DFT results

HSE gives the point defect Se_{Si} in diamond cubic silicon (space group No. 227) (remark: further charges may be stable) a (+/2+) charge transition level above the VBM of 0.47 eV, a (+/2+) charge transition level below the CBM of 0.67 eV, a (0/+) charge transition level above the VBM of 0.88 eV and a donor ionization energy (0/+) of 0.27 eV. Measurements on Si (Fd-3m) find a defect level below the conduction band of 593.2 meV, or 0.5932 eV (for Se, double donor, second donor level (+/++), optical ionization), a defect level below the conduction band of 593.2 meV, or 0.5932 eV (for Se, double donor, second donor level (+/++), optical, optical absorption) and a defect level below the conduction band of 0.3 eV (for Se, donor, neutral substitutional Se (B-center), DLTS).

PBE0 predicts that Mg_{Al}-Sr_{La} in rhombohedral perovskite lanthanum aluminate (remark: a level of Mg_Al–Sr_La may be missing) has a (2−/0) charge transition level above the VBM of 0.93 eV.

HSE predicts that Sb vacancy in RuSbS (space group P21/c) (remark: further charges may be stable) has a (+/2+) charge transition level above the VBM of 0.24 eV, a (+/2+) charge transition level below the CBM of 1.30 eV, a (−/+) charge transition level above the VBM of 0.50 eV, a (−/+) charge transition level below the CBM of 1.04 eV, a (2−/−) charge transition level above the VBM of 1.13 eV and a (2−/−) charge transition level below the CBM of 0.42 eV.

HSE predicts that the point defect Va_{Ba} in dibarium silicide (Ba2Si) (space group No. 62) (site 4c at 0.02 0.25 0.17) has an acceptor ionization energy (−/0) of 0.00 eV, a (−/0) charge transition level below the CBM of 0.30 eV, a (2−/−) charge transition level above the VBM of 0.02 eV and a (2−/−) charge transition level below the CBM of 0.28 eV.

HSE gives the point defect Ru_{Hf} in a-O-Hf-Si-N (18.2 at.% Hf, 18.2 at.% Si and 18.2 at.% N, balance O) (mean over sites) (remark: this method failed its lab check in oxides; a learned potential made the glass) a (0/+) charge transition level above the VBM of 0.80 eV, a donor ionization energy (0/+) of 3.59 eV, an acceptor ionization energy (−/0) of 1.85 eV, a (−/0) charge transition level below the CBM of 2.53 eV, a (2−/−) charge transition level above the VBM of 2.99 eV and a (2−/−) charge transition level below the CBM of 1.39 eV.

DD-RSH-CAM gives the point defect N_{Te} in Cu2CdGeTe2S2 (space group No. 5) an acceptor ionization energy (−/0) of 0.56 eV and a (−/0) charge transition level below the CBM of 0.79 eV.

r²SCAN with HSE06 band edges gives the point defect Va_{O} in two-layer pseudowollastonite (calcium metasilicate) (space group No. 15) (site 8f at 0.23 0.4 0.39) (remark: further charges may be stable) a (+/2+) charge transition level above the VBM of 2.42 eV and a (+/2+) charge transition level below the CBM of 4.12 eV.

r²SCAN with HSE06 band edges predicts that Mg vacancy in MgNH (space group P6/m) (site 6j at 0.07 0.43 0) has a (2−/−) charge transition level above the VBM of 2.53 eV and a (2−/−) charge transition level below the CBM of 0.98 eV.

r²SCAN with HSE06 band edges predicts that the point defect N_{O} in magnesium orthosilicate (Mg2SiO4) (space group No. 164) (site 2d at 1/3 2/3 0.73) has a (0/+) charge transition level above the VBM of 1.22 eV and a donor ionization energy (0/+) of 5.45 eV.

HSE predicts that the point defect C_{N} in GaAl2N3 (space group No. 9) (site 4a at 0.37 0.41 0.12) has a (+/3+) charge transition level above the VBM of 0.23 eV.

r²SCAN with HSE06 band edges gives Nb on Ti's site in HfTiO4 (space group P-1) a (0/+) charge transition level above the VBM of 4.13 eV and a donor ionization energy (0/+) of 0.79 eV.

DD-RSH-CAM predicts that the point defect Sb_{Ga} in zinc-blende gallium antimonide has a (+/2+) charge transition level above the VBM of 0.38 eV, a (+/2+) charge transition level below the CBM of 0.60 eV, a (0/+) charge transition level above the VBM of 0.67 eV and a donor ionization energy (0/+) of 0.31 eV.

HSE predicts that the point defect Va_{Ga} in luzonite-type In0.75Ga0.25As (space group No. 215) has a (+/3+) charge transition level above the VBM of 0.10 eV, a (+/3+) charge transition level below the CBM of 0.48 eV, a (0/+) charge transition level above the VBM of 0.58 eV and a donor ionization energy (0/+) of 0.00 eV.

HSE predicts that the point defect Va_{Mg} in Mg6TiO8 (space group No. 225) has a (+/2+) charge transition level above the VBM of 0.35 eV.

r²SCAN with HSE06 band edges predicts that the point defect O_{i} in Ca6SnO8 (space group No. 225) has a (+/2+) charge transition level above the VBM of 0.54 eV.

HSE predicts that the point defect H_{i} in arsenopyrite-type RuSbTe has a (0/+) charge transition level above the VBM of 0.72 eV and a donor ionization energy (0/+) of 0.34 eV.